First-principles data

Formula & Case & Method & Remark & Initial-state ΔBE(O 1s) vs. the O mean in the defect-free film [eV] & Initial-state chemical shift of the O 1s XPS binding energy from the same atom's defect-free value [eV] \\
\hline
amorphous InGaZnO$_{4}$ & O atom (neighbours In at 2.13 Å (which has 5 O), Ga at 2.17 Å (5 O), In at 2.21 Å (5 O), In at 2.25 Å (6 O); 2.35 Å from the defect) at an O vacancy (charge +2; the missing O was bonded to 3 In and 1 Zn; nearest metals In at 2.2 Å, In at 2.4 Å, Zn at 2.5 Å, In at 2.5 Å and Zn at 3.1 Å) & r2SCAN & not checked against measurements; a learned potential made the glass; without the cell's charged background, about 0.2 eV higher per unit of positive charge; with the core hole its sign may differ & 0.76 & 0.94 \\